* Tc2V2O9 (space group C2/m): r2SCAN+U net magnetic moment μ 0.00 Bohr magnetons per atom
* CaZn2Si2O7·H2O (space group Aea2): r2SCAN+rVV10 net magnetic moment μ 0.00 Bohr magnetons per atom
* Ca5As3 (space group I4/mcm): GGA-PBE net magnetic moment μ 0.12 Bohr magnetons per atom
* chalcopyrite-type zinc silicon phosphide: HSE net magnetic moment μ 0.00 Bohr magnetons per atom
* PtCoMnSi (space group F-43m): r²SCAN net magnetic moment μ 1.50 Bohr magnetons per atom
* AlSc2 (space group P6_3/mmc): r²SCAN (remark: the magnetic order is undecided) net magnetic moment μ 0.26 Bohr magnetons per atom
* AlFeTh (space group P-62m): r²SCAN net magnetic moment μ 0.00 Bohr magnetons per atom
* Ir3Te6I2 (space group R-3): r²SCAN net magnetic moment μ 0.00 Bohr magnetons per atom